Calculated properties

* monoclinic Os2Pd4Ru in No. 12: LDA (remark: doubtful: it includes the strain energy of another functional's geometry) ΔH_mix relative to Os3Pd4 (C2/m) and Ru3Pd4 (C2/m) -2.778 meV atom⁻¹